crystal & symmetry & system & method & remark & result \\
\hline
SrLa₂Zn₃ & P4/mmm & - & HSE06 & - & atomic volume 28.1 Å³/atom \\
FeMn & Pm3̄m & - & r²SCAN & doubtful; without LO-TO splitting & top zone-centre optical mode 226 cm⁻¹ \\
OsPdAs & F4̄3m & - & PBEsol+SOC & without LO-TO splitting & top zone-centre optical mode 243 cm⁻¹ \\
Sr2RuGa & R3m & +1.5% biaxial strain in the (0001) plane, other dimensions held & r²SCAN & - & average nearest-neighbor distance 2.881 angstrom; min. Ru–1NN distance 2.504 angstrom; first-shell Ru bond distance (max.) 2.504 angstrom \\
Sc₂InN & P6₃/mmc & - & HSE06 & doubtful: it includes the strain energy of another functional's geometry & E_f -1.29 eV atom⁻¹ \\
TiNb₂GaC₃ & R3m & - & PBEsol+DMFT & - & largest persistent d-electron local moment in the paramagnet 0.170 μ_B; maximum instantaneous local moment of a d shell 1.696 μ_B; quasiparticle mass enhancement 1.121 \\
Sr₃S₂Se & P3̄m1 & - & rMGGAC & - & me* 0.41 m_e \\
ZrGeO₄ (zirconium orthogermanate) & Cmmm & - & PBEsol & - & E_f -2.56 eV atom⁻¹ \\